DFT results

Q: What does rSCAN give for B31 NiSi ((001) in-plane biaxial strain of -3%)?
A: The near-Fermi-level density of states (DOS, window half-width ≈ 0.2 eV) is 0.290 states/eV per atom.